Simulation summary

Compound	Space group	Case	Theory	Remark	E_form [eV]
CoC4N2H8O4	C2/m	neutral C vacancy (3-fold site), 38-atom cell, from the pure elements	r2SCAN+D3(BJ)	-	4.9
CuGe	P6₃/mmc, no. 194	neutral copper-on-germanium antisite defect (Cu_Ge), 32-atom supercell, Ge-rich conditions	PBEsol	-	0.7
TiZrGe₂Te₂	P4mm, no. 99	neutral zirconium-on-titanium antisite defect (Zr_Ti), 24-atom cell, μ_i = μ_i(pure element)	vdW-DF3-opt2	-	-0.7
Y₃N₂	R3̄m, no. 166	neutral nitrogen self-interstitial (Nᵢ), 35-atom supercell, N-rich conditions	r2SCAN	-	-3.4
AlSc₅YN₇	Cm, no. 8	neutral yttrium-on-scandium antisite defect (Y_Sc) (site 4 of 5), 28-atom cell, μ_i = μ_i(pure element)	SevenNet-0 (machine-learned potential)	-	0.9
Ti2FeIr	Fm-3m	neutral Ir vacancy, 32-atom cell, from the pure elements	r2SCAN	doubtful	3.5
Mg2Cd2S3Se	R3m	neutral Se vacancy, 32-atom cell, from the pure elements	r2SCAN	-	2.9
Li₃Cs₃As₂	R3̄m, no. 166	neutral lithium vacancy defect (Vac_Li), 32-atom cell, μ_i = μ_i(pure element)	r2SCAN	-	1.8
In2AlN2As	P3m1	neutral H interstitial, 24-atom cell, from the pure elements	r2SCAN+SOC	doubtful: it includes the strain energy of another functional's geometry	0.7
Zn₅HgSe₃Te₃	P3m1, no. 156	neutral selenium-on-zinc antisite defect (Se_Zn) (site 3 of 5), 36-atom cell, μ_i = μ_i(pure element)	BLYP	doubtful: it includes the strain energy of another functional's geometry	2.9
Al₇Cu₅Zr	C2, no. 5	neutral copper-on-aluminum antisite defect (Cu_Al) (next to 6 Al and 4 Cu), 26-atom cell, μ_i = μ_i(pure element)	vdW-DF-cx	doubtful: it includes the strain energy of another functional's geometry	-0.6
Y₈PSe₄S₃	R3̄m, no. 166	neutral sulfur vacancy defect (Vac_S), 32-atom cell, μ_i = μ_i(pure element)	PET-OMat-S (machine-learned potential)	-	4.4
Ca3Ag2Zn7	C2/m	neutral Ca vacancy (20-fold site), 36-atom cell, from the pure elements	HSE06	doubtful: it includes the strain energy of another functional's geometry	2.3
GeSi₄O₁₀	F222, no. 22	neutral oxygen vacancy defect (Vac_O) (site 3 of 3), 30-atom cell, μ_i = μ_i(pure element)	optB86b-vdW	doubtful: it includes the strain energy of another functional's geometry	5.3
Al₃Pd₂Y	P6/mmm, no. 191	neutral yttrium vacancy defect (Vac_Y), 54-atom cell, μ_i = μ_i(pure element)	PBEsol	-	4.8
Ta2MoVS8	Pmm2	neutral S-on-Ta antisite (site 1 of 2), 24-atom cell, from the pure elements	LDA	doubtful: it includes the strain energy of another functional's geometry	5.3